DFT results

Compound; Case; Functional; Remark; ⁷¹Ga quadrupolar coupling constant C_Q [MHz]
amorphous InGaZnO4 (a-InGaZnO4); Ga atom (bonded to 4 O at 1.84 to 1.90 Å) (the lower in coupling of 2 such), defect-free quenched configuration #3; LAK on r2SCAN geometries; "such values missed their lab check; a learned potential made the glass; the sign means little, as η is near 1"; 6.2